1. Σ5(310) grain boundary in tungsten with fluorine replacing the host atom at the small-volume site: PET-MAD (a learned potential) E_seg per defect -2.39 eV, grain boundary energy per unit area -0.253 J/m^2, excess volume 1.25 Å
2. (10-15) GB in Ru with S substituting for Ru at the site of large Voronoi volume: DFT (r2SCAN) E_seg per defect -1.32 eV, grain boundary energy per unit area 1.25 J/m^2, excess volume 0.691 Å, grain boundary specific resistivity 0.7374 fΩ m²
3. (10-13) GB in Ru (configuration 2) with the two Ru atoms at the expanded and compressed sites removed: DFT (r2SCAN) E_seg per defect -0.878 eV, grain boundary energy per unit area 3.88 J/m^2, excess volume 1.05 Å
4. Σ5(310) grain boundary in copper with carbon replacing the host atom at the small-volume site: PET-MAD (a learned potential) E_seg per defect 0.0091 eV, grain boundary energy per unit area 0.953 J/m^2, excess volume 0.463 Å
5. 2-fold supercell of the (10-11) ruthenium grain boundary with oxygen occupying interstice 1: PET-MAD (a learned potential) E_seg per defect -0.893 eV, grain boundary energy per unit area -0.144 J/m^2, excess volume 0.304 Å
6. Mo Σ11(332) GB + O_Mo (loose site) + S_Mo (tight site): DFT (r2SCAN) E_seg per defect -1.68 eV, excess volume 1.41 Å, grain boundary specific resistivity 1.391 fΩ m²
7. Σ5(310) grain boundary in copper with sulfur replacing the host atom at the small-volume site: PET-MAD (a learned potential) E_seg per defect -0.837 eV, excess volume 0.926 Å
8. Σ3(110) twist grain boundary in Cu with O substituted at the loose site: PET-MAD (a learned potential) E_seg per defect -0.367 eV, excess volume 0.739 Å
9. Ir Σ11(332) GB + C (interstitial, site 1): PET-MAD (a learned potential) E_seg per defect -1.04 eV, grain boundary energy per unit area 0.766 J/m^2, excess volume 0.413 Å
10. Σ3 twist (110) grain boundary in Cu with its tight atom taken out, in a 2-fold cell: PET-MAD (a learned potential) E_seg per defect -0.73 eV, grain boundary energy per unit area 0.895 J/m^2, excess volume 0.229 Å
11. Ir Σ11(113) grain boundary with H at interstitial sites 1 and 2, O substituted at the loose site and Si substituted at the tight site (2-fold supercell): LDA (Quantum ESPRESSO, on a learned potential's structure) E_seg per defect -0.528 eV, grain boundary energy per unit area -0.742 J/m^2
12. Σ = 5 (310) molybdenum grain boundary modeled in a 2-fold cell with sulfur segregated to the tight substitutional site: PET-MAD (a learned potential) E_seg per defect -0.914 eV, excess volume 0.655 Å
13. 2× Mo Σ5(310) grain-boundary supercell with C inserted interstitially at site 3: r2SCAN (VASP, on a learned potential's structure, coarse mesh) E_seg per defect -2.52 eV
14. Σ5(310) grain boundary in Rh with S at interstitial site 1 and H at interstitial site 2: PET-MAD (a learned potential) E_seg per defect -1.11 eV, excess volume 0.779 Å
15. a Σ19(116) grain boundary in W with Cl in hole 1 and Cl in hole 2 and its tight atom taken out: r2SCAN (VASP, on a learned potential's structure, coarse mesh) E_seg per defect -3.43 eV, grain boundary energy per unit area -0.68 J/m^2
16. C-doped Ru (11-24) GB (substitutional, tight site, 2× cell): PET-MAD (a learned potential) E_seg per defect 1.65 eV, excess volume 0.496 Å
17. a Σ27(115) grain boundary in Ir with P in hole 1 and H in hole 2: PET-MAD (a learned potential) E_seg per defect -1.32 eV, grain boundary energy per unit area 0.385 J/m^2, excess volume 0.666 Å
18. a (20-21) grain boundary in Ru with S in hole 1 and O in hole 2: r2SCAN (our DFT code, relaxing) E_seg per defect -1.88 eV, grain boundary energy per unit area -1.49 J/m^2, excess volume 0.977 Å, grain boundary specific resistivity 0.9537 fΩ m²
19. Σ5 (100) twist boundary in copper with carbon occupying interstice 1 and sulfur replacing the host atom at the compressed site: r2SCAN (our DFT code, relaxing) E_seg per defect -0.678 eV, grain boundary energy per unit area 0.183 J/m^2, excess volume 0.864 Å, grain boundary specific resistivity 0.9669 fΩ m²
20. Σ5(310) boundary in tungsten modeled in a 2-fold cell with C occupying interstice 1 and H occupying interstice 2: DFT (r2SCAN) E_seg per defect -1.77 eV, excess volume 0.434 Å, grain boundary specific resistivity 1.541 fΩ m²
21. (10-13) ruthenium grain boundary decorated with an interstitial C atom in void 1 and a substitutional S atom on the dilated lattice site: r2SCAN (our DFT code, on a learned potential's structure, coarse mesh) E_seg per defect -1.10 eV, grain boundary energy per unit area -0.692 J/m^2
22. a Σ3(111) grain boundary in Mo with its roomy atom taken out, in a 2-fold cell: PET-MAD (a learned potential) E_seg per defect -1.85 eV, grain boundary energy per unit area 2.17 J/m^2, excess volume 0.219 Å
23. Σ3(111) grain boundary in W with P at interstitial site 1: PET-MAD (a learned potential) E_seg per defect -2.40 eV, excess volume 0.788 Å
24. Σ3(112) grain boundary in W with C at interstitial site 1: PET-MAD (a learned potential) E_seg per defect -1.97 eV, excess volume 0.462 Å